First-principles data

1. Nd2 O11 Te4 (C2/c, monoclinic): hybrid DFT (HSE06) (remark: 4f levels left out) theoretical lowest direct bandgap 4.82 eV, theoretical band gap in the presence of spin-orbit coupling 4.62 eV, theoretical SOC-corrected minimum direct gap 4.79 eV
2. C<sub>24</sub>H<sub>22</sub>ClNO<sub>3</sub> (P1, triclinic): hybrid DFT (HSE06) theoretical lowest direct bandgap 3.60 eV, theoretical band gap in the presence of spin-orbit coupling 3.57 eV
3. Br1 Cd1 Sb1 Sr1 (R-3m, rhombohedral): r²SCAN+rVV10 theoretical lowest direct bandgap 0.72 eV, theoretical band gap in the presence of spin-orbit coupling 0.51 eV
4. cesium zinc borate fluoride (R32, rhombohedral): hybrid DFT (HSE06) theoretical lowest direct bandgap 5.99 eV, theoretical band gap in the presence of spin-orbit coupling 5.48 eV